Computed values

r2SCAN gives orthorhombic SrCaNi2Ag2Si4 (C222) an average distance d_avg from Sr to the 16 nearest atoms of 3.239 Å.
PBEsol predicts that orthorhombic BaSrCd4Ag2Zn2 (Amm2) has an average distance d_avg from Sr to the 16 nearest atoms of 3.568 Å.